We ran SevenNet-0 (machine-learned potential) on a neutral C-on-Si antisite (3-fold site) in Si2CGe (P3m1) (36-atom cell, from the pure elements) (remark: doubtful: it relaxed to a cell whose proportions differ from the given one's by over 8%) and found that its defect formation energy is 1.9 eV.
When Al3CuPt (P3m1) (at a (0001) biaxial strain of +2%) is calculated with PBEsol, the density of states within about 0.4 eV of the Fermi level is 0.245 states/eV per atom.